DFT-PBEsol predicts that Ti in the core of the Σ13 (510)[001] STGB in FCC Cu (1.02 solute atoms per nm²) (remark: the same calculation in r2SCAN missed its lab check) has a ΔE_seg of the lowest-energy segregation site vs. the most stable bulk Cu site (negative = favourable) of -0.82 eV.